Crystal  Space group  Theory  Average distance from the P site to its 3 nearest neighbors [Å]
FeMnO6P2  Cm  GGA-PBE  1.600